Computed values

[HSE06 on r2SCAN geometries] amorphous Ga-Zn oxide (Ga:Zn = 5:1), O atom (neighbours Ga at 1.84 Å (which has 5 O), Ga at 1.85 Å (3 O), Zn at 2.04 Å (5 O); 3.24 Å from the defect) at an O vacancy (charge +1; the missing O was bonded to 3 Ga; nearest metals Ga at 1.6 Å, Ga at 2.7 Å, Ga at 2.8 Å, Ga at 3.1 Å and Ga at 3.4 Å) (remark: a learned potential made the glass; this form is never the stable one in HSE06): net s spin on the atom (in its PAW sphere) = 0.007 electrons, net p spin on the atom (in its PAW sphere) = 0.060 electrons
[r²SCAN] amorphous In-Ga-Zn-O (In:Ga:Zn = 2:1:1), In atom (neighbours O at 2.06, 2.13, 2.19, 2.26 and 2.34 Å; nearest metal In at 3.04 Å; 2.49 Å from the defect) at an O vacancy (charge +1; the missing O was bonded to 4 In; nearest metals In at 1.9 Å, In at 2.3 Å, In at 2.5 Å, In at 2.7 Å and In at 3.6 Å) (remark: a learned potential made the glass; this form is never the stable one in HSE06): net s spin on the atom (in its PAW sphere) = 0.006 electrons, net p spin on the atom (in its PAW sphere) = 0.005 electrons, net d spin on the atom (in its PAW sphere) = 0.003 electrons